Calculations on an O vacancy near the interface of amorphous La2O3 on amorphous SiO2 (1.2 Å into the amorphous SiO2 from interface 1, total charge 0, reaction: Si-Si + HF → Si-F + H-Si) with HISS + transition-state theory with a kT/h prefactor (remark: one path at one site in one model; may include a change elsewhere in the stack; the products have a lower arrangement; not checked against measurements) yield a common logarithm of the zero-point-corrected back-reaction rate in s⁻¹ at 125 °C of -25.0 and a common logarithm of the zero-point-corrected back-reaction rate in s⁻¹ at 400 °C of -9.3. With HSE06 + transition-state theory with a kT/h prefactor, we obtain for a Ge dangling bond back-bonded to three O atoms near the GeO2/Ge(001) interface (3.7 Å into the amorphous GeO2 from interface 2, total charge 0, reaction: Ge-H + NH3 → Ge-NH2 + H2) (remark: one path at one site in one model; the bonds that change differ from those named; the products have a lower arrangement; not checked against measurements) a common logarithm of the zero-point-corrected back-reaction rate in s⁻¹ at 125 °C of -0.9 and a common logarithm of the zero-point-corrected back-reaction rate in s⁻¹ at 400 °C of 5.0. With RPBE + transition-state theory with a kT/h prefactor, we obtain for a threefold-coordinated Si atom bonded to one Ge, one O and one Si near the interface of SiO2 with Si0.5Ge0.5(001) pseudomorphically strained to Si (0.7 Å into the Si0.5Ge0.5 from interface 2, total charge 0, reaction: Si-H + HF → Si-F + H2) (remark: one path at one site in one model; the products have a lower arrangement; not checked against measurements) a common logarithm of the zero-point-corrected back-reaction rate in s⁻¹ at 125 °C of -6.1 and a common logarithm of the zero-point-corrected back-reaction rate in s⁻¹ at 400 °C of 1.9. Calculations on a near-interface Si dangling bond with three C back-bonds at nitrided SiO2 on polar-face 4H-SiC (0.7 Å into the 4H-SiC from interface 1, the Si face, (0001), of 4H-SiC against nitrided SiO2, total charge 0, reaction: Si-H + HCl → Si-Cl + H2) with HSE06 + transition-state theory with a kT/h prefactor (remark: one path at one site in one model; the products have a lower arrangement; not checked against measurements) yield a common logarithm of the zero-point-corrected back-reaction rate in s⁻¹ at 125 °C of -2.0 and a common logarithm of the zero-point-corrected back-reaction rate in s⁻¹ at 400 °C of 4.3.